r2SCAN meta-GGA predicts that an O atom (bonded to 2 In and 1 Zn at 1.88 to 2.10 Å) in low-density amorphous structure of InGaZnO4 at 4.75 grams per cubic centimetre (no defects, quench #4) (remark: such values missed their lab check; a learned potential made the glass) has a ¹⁷O quadrupolar coupling constant C_Q of 5.38 MHz and an asymmetry parameter of the nuclear quadrupole interaction of 0.65.